Simulation summary

## ZrSnGeSiO8 in Pm
rigid-ion Morse (force field) results
remark: doubtful: the cell and its end members may not have kept one structure
E_mix (ref. Sn2GeSiO8 and Zr2GeSiO8, both Pm): 0.675 meV atom⁻¹